Simulation summary

DFT (r2SCAN) gives CaTi3Bi4 [Fmmm] an E_form of -0.47 eV/atom.
r2SCAN+rVV10 gives TiO₅C₄ [P4] an E_form of -1.29 eV/atom.